Simulation summary

Crystal & Space group & Method & Volume [Å³ per atom] \\
\hline
monoclinic PbYTaO6 & No. 15 & DFT-r2SCAN & 13.0 \\
orthorhombic PbGe7O16 & No. 65 & DFT-r2SCAN & 9.8 \\
tetragonal Ti2ReCo2Be & No. 123 & DFT-r2SCAN & 12.6 \\
BiIn4Sb3O16 & P-1 & DFT-r2SCAN & 12.5 \\
Ta5Ni4P4 & I4/m & DFT-r2SCAN & 13.2 \\
cubic Sr3Ta4O12 & No. 204 & DFT-r2SCAN & 13.4 \\
Hf6ZnAl & Fm-3m & DFT-r2SCAN & 19.9 \\
tetragonal ThPa3Hf2Si2N4 & No. 119 & DFT-r2SCAN & 16.0 \\
TiNbNH & P3m1 & DFT-r2SCAN & 10.2 \\
orthorhombic Ta3C2 & No. 70 & DFT-r2SCAN & 12.8 \\
NH4NaLi2Lu3Be2F17 & R3 & DFT-r2SCAN & 10.9 \\
orthorhombic ScRh4Si2 & No. 62 & DFT-r2SCAN & 14.1 \\